Calculated properties

| Compound | Symmetry | Case | Theory | ML-potential V_Na hopping barrier E_mig for the easiest percolating pathway [eV] |
|---|---|---|---|---|
| NaB2AsO6 | #148 | ion: Na, by: vacancy, directions: 1 | a learned potential (on structures that it relaxed and DFT didn't) | 2.20 |